Compound & Space group & Theory & Remark & Alloy formation enthalpy from the Cm parent compounds HfZrS2Se2 and HfTiS2Se2 [meV/atom] \\
\hline
Hf2S4Se4TiZr & P1, No. 1 & SCAN+rVV10 & doubtful: the cell and its end members may not have kept one structure & 5.207 \\